| crystal | space group | system | method | remark | Fermi-contact hyperfine coupling a for silicon-29 [MHz] | ²⁹Si dipolar hyperfine coupling T (A∥ = a_iso + 2T) [MHz] |
|---|---|---|---|---|---|---|
| 3C-silicon carbide | F4̄3m | Mn incorporated on the Si sublattice, 3C polytype, charge -1, spin 2, about Cs symmetry, nucleus: Si with 4 C at 1.82 to 1.89 Å, 3.11 Å from the atom with the most spin, mean of 2 alike | DD-PBE0 on HSE06 geometries | the isotropic part lacks core polarization | -6.24 | -0.45 |
| diamond cubic silicon | - | interstitial Mn paired with Ga on a lattice site, charge +1, spin 5/2, about C3v symmetry, nucleus: Si with 4 Si at 2.34 to 2.42 Å and 1 Mn at 2.52 Å, 2.52 Å from the atom with the most spin, mean of 3 alike | HSE06 hybrid DFT | the isotropic part lacks core polarization | 3.96 | 0.80 |